Calculated properties

We ran optB86b-vdW on triclinic Ag1 Cd1 Li1 S2 Se2 Si1 (space group P1) and found that its ΔEf is -0.68 eV atom⁻¹.

We ran r²SCAN+D3(BJ) on a freestanding sheet of monoclinic Se10 Sn3 V2 (space group C2/m) (1 monolayer) and found that its magnetic moment is 0.14 μB/atom.

When HfZrFe2Cu (space group Cc) is calculated with LDA (remark: doubtful: it includes the strain energy of another functional's geometry), the ΔH_mix relative to Zr2Fe2Cu (C2/c) and Hf2Fe2Cu (C2/c) is 1.977 meV atom⁻¹.

When the (11-20) surface of hexagonal AlB2 (aluminium diboride) (space group P6/mmm) (7.5 Å thick film) is calculated with r2SCAN, the work function is 4.96 eV.

We ran HSE06 on a neutral S vacancy (site 1 of 3) in Mg2Cd2S3Se (space group R3m) (32-atom cell, from the pure elements) (remark: doubtful: it includes the strain energy of another functional's geometry) and found that its formation energy E_f is 3.89 eV.

When an iron-on-platinum substitution in NiAs-type PtSn (1 out of 16) is calculated with OFR2 (remark: doubtful), the cell spin magnetic moment is 2.133 μ_B.

We ran TASK on monoclinic Al3 As6 Ga5 P2 (space group Pm) and found that its calculated largest Eg near the Fermi energy is 2.061 eV and its calculated occupied-unoccupied gap is 2.061 eV.

When a selenium-on-nitrogen substitution (site 5 of 7) in rhombohedral Al4 Ga2 In1 N7 (space group R3m) (1 out of 21) is calculated with r2SCAN, the substitutional energy is 3.92 eV.

We ran PBEsol on inverse Heusler Mn2CoGe (space group F-43m) (remark: doubtful) and found that its density of states N(E) averaged over approximately EF ± 0.4 eV is 0.781 states/eV per atom, its spin polarization ratio near the Fermi energy is 64.11 % and its largest local spin magnetic moment μ_spin is 2.651 μ_B.

We ran r2SCAN on a neutral silicon-site vacancy in monoclinic Ba3 Ga4 Si2 (space group C2/m) (supercell size: 27 atoms) and found that its average outward relaxation of the first-neighbor shell around the defect is 0.065 Å and its largest displacement magnitude among host-lattice atoms is 0.083 Å.

When the (110) surface of FeRhPd (space group P4/nmm) (3.8 Å film) is calculated with HSE12 (remark: doubtful), the magnetic moment is 1.71 μB/atom.

We ran PET-OMat-S (machine-learned potential) on a neutral zirconium-site vacancy (10-fold site) in orthorhombic Sb1 Zr1 (space group Cmcm) (36-atom host supercell, Sb-rich regime) and found that its formation energy E_f is 1.36 eV.

We ran r²SCAN+rVV10 on orthorhombic Mo1 Ni1 Si1(100) surface (space group Pnma) (6.0 Å thick film) and found that its density of states N(E) averaged over approximately EF ± 0.2 eV is 0.531 states/eV per atom.

We ran PBEsol on TiNi4Au (space group F-43m) and found that its density of states N(E) averaged over approximately EF ± 0.4 eV is 0.777 states/eV per atom.

We ran PBEsol on a rhodium-on-hafnium substitution in tetragonal strontium hafnium oxide (1 out of 6) and found that its cell spin magnetic moment is 1 μ_B and its largest local spin magnetic moment μ_spin is 0.482 μ_B.

We ran HISS on trigonal As4 Cu2 Fe2 Sr3 (space group P-3m1) and found that its density of states N(E) averaged over approximately EF ± 0.4 eV is 0.132 states/eV per atom, its spin polarization ratio near the Fermi energy is -30.23 % and its largest local spin magnetic moment μ_spin is 3.535 μ_B.

We ran PBEsol on a neutral strontium-on-tin antisite in trigonal Sn3 Sr2 Zn6 (space group P31m) (33-atom supercell, elemental reference states) and found that its formation energy E_f is 1.06 eV.

We ran PBEsol on the (100) surface of AgSbS2 (space group P4mm) (5.5 Å film) and found that its γ_surf is 0.20 J/m^2.

We ran r2SCAN on trigonal Al2 O6 W1 (space group P-31m) and found that its calculated largest Eg near the Fermi energy is 2.779 eV and its calculated occupied-unoccupied gap is 2.779 eV.

We ran PBEsol+D3(BJ) on a neutral zinc interstitial in trigonal ZnTe (zinc telluride) (space group P-3m1) (supercell size: 36 atoms) and found that its cell spin magnetic moment is 0.000 μ_B and its largest local spin magnetic moment μ_spin is 0.000 μ_B.

We ran HISS on orthorhombic Cs2 Mn1 O4 Rb1(100) surface (space group Imm2) (12.5 Å thick film) and found that its electron affinity χ is 1.45 eV.

When a neutral bismuth-site vacancy (site 2 of 5) in triclinic Bi5 S4 Sb1 Te5 (space group P1) (supercell size: 30 atoms) is calculated with rVV10, the average outward relaxation of the first-neighbor shell around the defect is 0.087 Å and the largest displacement magnitude among host-lattice atoms is 0.414 Å.

When a neutral In vacancy (site 3 of 5) in In5Ga2P3As4 (space group Cm) (42-atom cell) is calculated with LDA (remark: doubtful), the cell spin magnetic moment is 0.498 μ_B and the largest local spin magnetic moment μ_spin is 0.059 μ_B.

When monoclinic Co1 Ni2 Ru3(010) surface (space group Cm) (5.2 Å thick film) is calculated with PBEsol, the mean nearest-neighbor separation is 2.415 Å, the distance between the top and bottom atomic planes of the slab is 3.724 Å and the minimum nearest-neighbour distance is 2.395 Å.